DFT results

* restructured clean monoclinic ZrO2(001) slab, recoil ejection of Zr from the surface, kick along the outward normal to the Zr atom, which has 5 Zr-O bonds to the surface and lies 0.92 Å below the highest atom, 1.07 nm² cell at 0 K, one trajectory after a recoil of 12.57 eV, the departing fragment being the kicked atoms with any ligands that hung on them, less any that have broken away: r2SCAN molecular dynamics (remark: may be off, as the trajectory didn't conserve energy well) largest surface-ward force on the departing fragment 5.11 eV/Å, vertical rise of the escaping fragment at the force maximum 0.60 Å